DFT results

Formula, Symmetry, Theory, Result
rhombohedral AlHfTe₃, R3̄, HSE06+D3, "highest vibration at Γ, without the longitudinal shift, in HSE06 440 cm⁻¹; share of the strongest infrared line in the strength of all, in HSE06 46 %; strength of the strongest infrared line in HSE06 760 km/mol per formula unit; strength per volume of all the infrared lines in HSE06 11.46 km/mol per Å³"
triclinic Rb₂I₄O₁₁, P1, HSE, formation energy -0.55 eV per atom